B2GP-PLYP-D3(BJ)//ωB97X-D3(BJ) gives the gas-phase dissociative electron attachment e⁻ + Al(nPr)Cl → AlCl + nPr⁻ (remark: not checked against measurements) a 0 K thermochemical threshold energy of 1.41 eV. PBE0-D3(BJ)//ωB97X-D3(BJ) gives the gas-phase dissociative ionization e⁻ + WH3 → WH2 + H⁺ + 2 e⁻ (remark: not checked against measurements) a 0 K thermochemical threshold energy of 16.43 eV.